First-principles data

| Compound | Space group | System | Theory | Calculated lowest direct bandgap [eV] |
|---|---|---|---|---|
| Mg2Cd3S4Se | Imm2 | +1.5% biaxial strain in the (001) plane, other dimensions held | HSEsol | 2.413 |
| monoclinic ordered Cs1.5Rb0.5AuP | Pm, #6 | - | r2SCAN+SOC | 1.013 |
| monoclinic Tilden's reagent | P21/c, #14 | at a pressure of 4 GPa | HSE12 | 2.989 |
| tetragonal zinc(II) chloride | I-42d, #122 | - | HSE12 | 6.097 |